Simulation summary

DFT-PBEsol run on monoclinic Na2Sc2SeTe3 (C2, no. 5), fixed Na2Ga2SeTe3 cell finished: calculated smallest direct gap = 2.034 eV